compound; symmetry; functional; result
Li6CaCl8; Fm-3m, cubic; r2SCAN; "electric field gradient (EFG) Vzz at lithium nuclei -0.023 ×10²¹ V/m²; EFG asymmetry parameter η at the Li site 0.89; unsigned quadrupole coupling constant (QCC) of Li 0.022 MHz; highest nuclear quadrupole resonance frequency of lithium 0.013 MHz; electric field gradient (EFG) Vzz at calcium nuclei 0.00 ×10²¹ V/m²"
RbNaLaBr5; C2/c; r²SCAN+rVV10; "electric field gradient (EFG) Vzz at rubidium nuclei -3.78 ×10²¹ V/m²; EFG asymmetry parameter η at the Rb site 0.58; unsigned quadrupole coupling constant (QCC) of Rb 12.2 MHz; highest nuclear quadrupole resonance frequency of rubidium 6.43 MHz; electric field gradient (EFG) Vzz at sodium nuclei 0.50 ×10²¹ V/m²; EFG asymmetry parameter η at the Na site 0.50"
NaAlSeS; I212121, orthorhombic; r2SCAN; "electric field gradient (EFG) Vzz at sodium nuclei 1.00 ×10²¹ V/m²; EFG asymmetry parameter η at the Na site 0.42; unsigned quadrupole coupling constant (QCC) of Na 2.50 MHz; highest nuclear quadrupole resonance frequency of sodium 1.29 MHz; electric field gradient (EFG) Vzz at aluminum nuclei 1.06 ×10²¹ V/m²; EFG asymmetry parameter η at the Al site 0.88"
Y2Cu4InGe3; P-4m2, tetragonal; r2SCAN; "electric field gradient (EFG) Vzz at yttrium nuclei 4.09 ×10²¹ V/m²; EFG asymmetry parameter η at the Y site 0.46; electric field gradient (EFG) Vzz at indium nuclei -12.7 ×10²¹ V/m²; EFG asymmetry parameter η at the In site 0.00; unsigned quadrupole coupling constant (QCC) of In 237 MHz; highest nuclear quadrupole resonance frequency of indium 39.4 MHz"
CaAg2ZrF8; Pmmm, orthorhombic; r2SCAN; "electric field gradient (EFG) Vzz at silver nuclei -4.46 ×10²¹ V/m²; EFG asymmetry parameter η at the Ag site 0.91; electric field gradient (EFG) Vzz at calcium nuclei -3.48 ×10²¹ V/m²; EFG asymmetry parameter η at the Ca site 0.76; unsigned quadrupole coupling constant (QCC) of Ca 3.44 MHz; highest nuclear quadrupole resonance frequency of calcium 0.692 MHz"
Ca2YCu2Al7; R-3m, rhombohedral; r2SCAN; "electric field gradient (EFG) Vzz at copper nuclei -0.83 ×10²¹ V/m²; EFG asymmetry parameter η at the Cu site 0.00; unsigned quadrupole coupling constant (QCC) of Cu 4.39 MHz; highest nuclear quadrupole resonance frequency of copper 2.20 MHz"
V12PdGa3; Pmmm; r2SCAN; "electric field gradient (EFG) Vzz at palladium nuclei -1.45 ×10²¹ V/m²; EFG asymmetry parameter η at the Pd site 0.54; unsigned quadrupole coupling constant (QCC) of Pd 23.1 MHz; highest nuclear quadrupole resonance frequency of palladium 6.61 MHz"
LiIn(CN2)2; Pbcn; r2SCAN; "electric field gradient (EFG) Vzz at lithium nuclei 0.04 ×10²¹ V/m²; EFG asymmetry parameter η at the Li site 0.52; unsigned quadrupole coupling constant (QCC) of Li 0.039 MHz; highest nuclear quadrupole resonance frequency of lithium 0.020 MHz; electric field gradient (EFG) Vzz at indium nuclei 2.45 ×10²¹ V/m²; EFG asymmetry parameter η at the In site 0.50"
Na3Sc2USe6; C2/m; r2SCAN; "electric field gradient (EFG) Vzz at scandium nuclei -0.10 ×10²¹ V/m²; EFG asymmetry parameter η at the Sc site 0.53; unsigned quadrupole coupling constant (QCC) of Sc 0.534 MHz; highest nuclear quadrupole resonance frequency of scandium 0.111 MHz"
NiAl2; I4/mcm, tetragonal; r2SCAN; "electric field gradient (EFG) Vzz at nickel nuclei -3.01 ×10²¹ V/m²; EFG asymmetry parameter η at the Ni site 0.00; unsigned quadrupole coupling constant (QCC) of Ni 11.8 MHz; highest nuclear quadrupole resonance frequency of nickel 5.90 MHz; electric field gradient (EFG) Vzz at aluminum nuclei -2.58 ×10²¹ V/m²; EFG asymmetry parameter η at the Al site 0.69"
MgAg2Zn; P4/mmm; r2SCAN; "electric field gradient (EFG) Vzz at magnesium nuclei -0.30 ×10²¹ V/m²; EFG asymmetry parameter η at the Mg site 0.00; unsigned quadrupole coupling constant (QCC) of Mg 1.43 MHz; highest nuclear quadrupole resonance frequency of magnesium 0.430 MHz; electric field gradient (EFG) Vzz at silver nuclei 2.31 ×10²¹ V/m²; EFG asymmetry parameter η at the Ag site 0.97"
CaSe2; C2/c; r²SCAN+rVV10; "electric field gradient (EFG) Vzz at calcium nuclei 0.55 ×10²¹ V/m²; EFG asymmetry parameter η at the Ca site 0.99; unsigned quadrupole coupling constant (QCC) of Ca 0.544 MHz; highest nuclear quadrupole resonance frequency of calcium 0.104 MHz; electric field gradient (EFG) Vzz at selenium nuclei 55.8 ×10²¹ V/m²; EFG asymmetry parameter η at the Se site 0.11"